DFT results

crystal & space group & theory & remark & mixing energy relative to TiRh8 and TiAu8 in the I4/mmm structure [meV atom⁻¹] \\
\hline
TiRh3Au5 & Imm2, #44 & MS-PBEl & doubtful: it includes the strain energy of another functional's geometry & 4.018 \\